DFT results

Formula  Space group  Method  Unit-cell parameter a [angstrom]  Lattice constant b [angstrom]  c [angstrom]
Ba₂NiSi₂O₇  P2₁2₁2  PBE+U  8.218  8.395  5.425